Formula & System & Method & Remark & Result \\
\hline
reaction HI* → H* + I* on Ru(0001) precovered with 2.5 acac per nm² & 1.59 nm² cell, acac: acetylacetonate & optB88-vdW//rev-vdW-DF2 & not checked against measurements; an adsorbed state may be short-lived; only a state on top of the layer, and a chemisorbed one may have been missed & reaction energy (each species adsorbed separately) -2.39 eV \\
dissociation of adsorbed CH3CH(CH3)NCCH3 into adsorbed CH3CH(CH3)NCCH2 and H on Ni/Si-terminated NiSi(010) (b < a < c setting) & - & RPBE//rev-vdW-DF2 & not checked against measurements & reaction energy (each species adsorbed separately) 0.22 eV \\
reaction Ti(N(CH3)2)2Cl2* + H* → Ti(N(CH3)2)2Cl* + HCl* on Si-terminated C49-TiSi2(021) (axes a < c < b) & - & RPBE//rev-vdW-DF2 & this method puts whole depositions too far uphill & reaction energy (each species adsorbed separately) 0.97 eV \\
HCOOH(ads) → HCO(ads) + OH(ads) on Cl-covered Rh(211), initial Cl coverage 5.6 atoms nm⁻² & A = 1.07 nm² & optB88-vdW//rev-vdW-DF2 & not checked against measurements & reaction energy (each species adsorbed separately) 0.32 eV \\
cyclo[CCHCHCHCH]* dissociation to cyclo[CCCHCHCH]* + H* over the Sc/Si-terminated (010) surface of ScSi (indexed with c < a < b) & - & optB88-vdW//rev-vdW-DF2 & not checked against measurements & reaction energy (each species adsorbed separately) 0.15 eV \\
the reaction AlH(Me-amd)* → AlH* + Me-amd* on Al/Cu-terminated η2-CuAl(001) (axes b < c < a) & Me-amd: N,N'-dimethylacetamidinate & RPBE//rev-vdW-DF2 & this method puts whole depositions too far uphill & reaction energy (each species adsorbed separately) -0.21 eV \\
Al(CH3)ClF(ads) → AlClF(ads) + CH3(ads) on mixed-terminated (Al/Ru) RuAl(110) & - & optB88-vdW//rev-vdW-DF2 & this method puts whole depositions too far uphill & reaction energy (each species adsorbed separately) 0.08 eV \\
surface reaction Al(C2H5)3* + ZrF4* → Al(C2H5)3F* + ZrF3* on Al-terminated D0_23-ZrAl3(110) & - & r2SCAN+rVV10//rev-vdW-DF2 & this method puts whole depositions too far uphill & reaction energy (each species adsorbed separately) 0.86 eV \\
surface step from the adsorbed cyclopentadienyl ring to the CHCHCHCHCH adsorbate on iridium (100) & - & r2SCAN+rVV10//rev-vdW-DF2 & not checked against measurements & reaction energy (each species adsorbed separately) 0.29 eV \\
amorphous-phase GeSe2 & reaction Ge-Se + HCl → Ge-Cl + H-Se of one molecule with one Ge-Se bond, typical-bond average, N = 3 & r2SCAN on r2SCAN+rVV10 geometries & the same calculation in r2SCAN+rVV10 missed its lab check on reaction energies; a learned potential made the glass & reaction energy (from the free gas and the empty glass, negative if favourable) 0.62 eV \\
hydroxylated α-Al2O3(1-102), with 4.1 terminal OH and 4.1 bridging OH per nm² & etch step HCl(g) → Cl (on 1 Al) + H (on 1 OH) (HCl splitting its H-Cl bond, starting over Al and O), 1.22 nm² cell & rev-vdW-DF2//r2SCAN+rVV10 & not checked against measurements & reaction energy (from the separated reactants to the product) -1.47 eV; energy of the same dissociation (from the separated reactants to its lowest product found, which may be bonded otherwise than in the equation) -1.66 eV \\
porous organosilicate glass (SiCOH) with two methyl groups to three Si (modelled as Si27C18O45H54) & reaction Si-CH3 + H2S → Si-SH + CH4 of one molecule with one Si-CH3 bond, at one 1.84 Å bond picked for a low transition state, with the attacked Si bonded to 3 O and 1 C, and the leaving C to 3 H and 1 Si at angles of 111°, 111° and 112° to the bond & r2SCAN on r2SCAN+rVV10 geometries & the same calculation in r2SCAN+rVV10 missed its lab check on reaction energies; the glass is a bond-switching model & reaction energy (from the free gas and the empty glass, with the by-product removed to the gas, negative if favourable) -0.63 eV \\